LuAu4 in I4/m, tetragonal; DFT (r2SCAN); density of states N(E) averaged over approximately EF ± 0.2 eV: 0.261 states/eV per atom
Tl2ZnSnSe4 in I-42m, (100) surface, 4.0 Å film; DFT (PBEsol); surface energy γ: 0.24 J/m²
PdNb2Te6, iridium atom occupying a niobium lattice site in a sheet, sublattice concentration 1/6; DFT (PBEsol) (remark: doubtful); electron work function: 4.52 eV
TlMnSbI6 in P312, (11-20) surface, 15.0 Å film; hybrid DFT (HSE06); magnetic moment: 0.56 μ_B/atom
Nb3Hg2 in I4/mmm, tetragonal; BEEF-vdW; density of states N(E) averaged over approximately EF ± 0.4 eV: 0.743 states/eV per atom
kesterite copper zinc germanium sulfide, platinum atom occupying a germanium lattice site, sublattice concentration 1/4; DFT (r2SCAN); substitution energy E_sub: 1.70 eV
RuNiPt4 in Amm2, orthorhombic; PBEsol+DMFT; largest long-lived d-shell local moment in the paramagnetic state: 0.456 μB; largest unscreened (instantaneous) d-shell local moment: 1.669 μB; quasiparticle mass enhancement: 1.412
Sr2TaNO3 in Cmcm, orthorhombic; DFT-LDA (remark: doubtful); effective mass of electrons: 0.26 m0